Calculated properties

Task: estimate the r2SCAN molecular dynamics result for the recoil ejection of Pd from the surface of adsorbate-free Pd(110) (0.86 nm² cell at 0 K, one run after an energy transfer of 5.061 eV knocks the outermost Pd outward along the normal, initially 7 Pd–Pd bonds to the surface).
Answer: force on palladium directed back towards the surface at 196.98 fs 0.43 eV/Å and force on palladium directed back towards the surface at 250.98 fs 0.21 eV/Å